Simulation summary

[AM05] AsAlN2 (space group P3m1): energy of formation = -0.31 eV/atom